DFT results

[DFT (PBE)] TlGaSTe in Pm: density ρ = 5.593 g cm⁻³, nearest-neighbor distance averaged over all atoms = 2.570 Å, a-axis lattice constant = 6.112 Å, unit-cell edge length b = 4.140 Å, cell parameter along the c axis = 10.18 Å, lattice angle β of the conventional cell = 91.36 °
[DFT (PBE)] Sc3InN4 in C2/c: density ρ = 5.325 g cm⁻³, nearest-neighbor distance averaged over all atoms = 2.234 Å, a-axis lattice constant = 11.16 Å, unit-cell edge length b = 6.466 Å, cell parameter along the c axis = 5.601 Å, lattice angle β of the conventional cell = 109.4 °
[DFT (PBE)] cubic SrTiO3 in Pm-3m, biaxially strained by -3.6% in the (110) plane: density ρ = 5.234 g cm⁻³, nearest-neighbor distance averaged over all atoms = 2.081 Å, shortest Sr–neighbor distance in the first coordination shell = 2.687 Å, d_max from Sr to its first coordination shell = 2.852 Å, lattice strain perpendicular to the (110) planes = 2.328 %; vs observed: unstrained SrTiO3 (perovskite, Pm-3m): density 5.12 g/cm³ (from unit-cell volume)
[DFT (PBE)] Hf2Au in I4/mmm: density ρ = 14.93 g cm⁻³, nearest-neighbor distance averaged over all atoms = 2.980 Å, a-axis lattice constant = 3.243 Å, cell parameter along the c axis = 11.72 Å, mean bond length between the Au site and its 8 nearest neighbours = 2.980 Å; vs observed: a = 3.231, c = 11.606 Å (C11b)
[DFT (PBE)] CoSi in F-43m: density ρ = 4.393 g cm⁻³, nearest-neighbor distance averaged over all atoms = 2.202 Å, a-axis lattice constant = 5.086 Å, minimum pair distance r_min around Co sites = 2.202 Å; vs observed: CoSi (P213): density 6.57 g/cm³
[DFT-LDA] In2TeO in Ama2: density ρ = 6.481 g cm⁻³, nearest-neighbor distance averaged over all atoms = 2.416 Å, a-axis lattice constant = 6.366 Å, unit-cell edge length b = 11.57 Å, cell parameter along the c axis = 10.39 Å, mean bond length between the O site and its 2 nearest neighbours = 2.099 Å
[DFT (PBE)] PbGe9 in Imm2: density ρ = 5.582 g cm⁻³, nearest-neighbor distance averaged over all atoms = 2.523 Å, a-axis lattice constant = 4.154 Å, unit-cell edge length b = 20.85 Å, cell parameter along the c axis = 5.915 Å, mean bond length between the Pb site and its 4 nearest neighbours = 2.721 Å
[DFT (PBE)] BaPbRu2O6 in Imm2: density ρ = 8.191 g cm⁻³, nearest-neighbor distance averaged over all atoms = 2.138 Å, a-axis lattice constant = 5.692 Å, unit-cell edge length b = 8.001 Å, cell parameter along the c axis = 5.721 Å, mean bond length between the Pb site and its 12 nearest neighbours = 2.848 Å
[DFT (PBE)] Li4MoCo3P4 in Amm2: density ρ = 4.180 g cm⁻³, nearest-neighbor distance averaged over all atoms = 2.360 Å, a-axis lattice constant = 3.720 Å, unit-cell edge length b = 7.574 Å, cell parameter along the c axis = 11.97 Å, mean bond length between the Co site and its 4 nearest neighbours = 2.262 Å
[DFT (PBEsol)] Mn2RuNbO6 in R3 (remark: not the ground state): density ρ = 6.133 g cm⁻³, nearest-neighbor distance averaged over all atoms = 1.999 Å, a-axis lattice constant = 5.165 Å, cell parameter along the c axis = 14.06 Å, mean bond length between the Ru site and its 6 nearest neighbours = 2.033 Å
[DFT (PBEsol)] Al3NPSb in P3m1: density ρ = 3.626 g cm⁻³, nearest-neighbor distance averaged over all atoms = 2.178 Å, a-axis lattice constant = 3.675 Å, cell parameter along the c axis = 9.699 Å, average first-shell bond length around the Al site = 2.201 Å
[DFT (PBEsol)] Be2C in Fm-3m, biaxially strained by +1.6% in the (110) plane: density ρ = 2.413 g cm⁻³, nearest-neighbor distance averaged over all atoms = 1.873 Å, shortest Be–neighbor distance in the first coordination shell = 1.873 Å, d_max from Be to its first coordination shell = 1.900 Å, lattice strain perpendicular to the (110) planes = -0.330 %; vs observed: unstrained Be2C (Fm-3m): density 2.42 g/cm³